optB88-vdW//rev-vdW-DF2 predicts that the loss of one H atom from adsorbed CH2CNHCH to the Ru(0001) surface, leaving CH2CNHC* and H* (remark: the same calculation in rev-vdW-DF2 missed its lab check) has a transition-state energy relative to the adsorbed reactant of 0.55 eV.